At the r2SCAN+rVV10 level, a surface Si atom (bonded to 3 N, and to F of the adsorbate; 1.9 Å below the adsorbate-free surface's top heavy atom) beside reacted XeF2 (split into Xe (with no bond to the surface) and 2 × F (on Si)) on amorphous Si3N4 with NH2 and NH surface densities of 4.3 and 4.3 nm⁻², respectively (at a coverage of 0.86/nm²) (remark: one small patch, and a learned potential made the glass; the surface is metastable, as it has a lower form; other products may be lower) shows a shortest bond length Si-N of 1.69 Å, a longest bond length Si-N of 1.84 Å and a bond length Si-F (to the adsorbate) of 1.61 Å.